DFT results

HSE predicts that antisite gallium on the nitrogen sublattice (GaN) in alpha-GaN (charge -1, spin 1/2, about Cs symmetry, nucleus: Ga with 3 N at 1.93 to 1.96 Å and 1 Ga at 2.26 Å, 2.26 Å from the atom with the most spin) (remark: the isotropic part lacks core polarization) has a gallium-69 contact hyperfine constant of 693 MHz and an anisotropic part (A∥ − a_iso)/2 of the ⁶⁹Ga hyperfine interaction of 61.9 MHz.

HSE gives substitutional arsenic on the oxygen site (AsO) in monoclinic Ga2O3 (charge 0, spin 1/2, on the O site with 3 Ga at a mean 1.91 Å, about Cs symmetry, nucleus: Ga with 4 O at 1.84 to 1.87 Å, 3.02 Å from the atom with the most spin, mean of 2 alike) (remark: this charge is never the stable one; the isotropic part lacks core polarization) a gallium-69 contact hyperfine constant of -29.3 MHz and an anisotropic part (A∥ − a_iso)/2 of the ⁶⁹Ga hyperfine interaction of 1.77 MHz.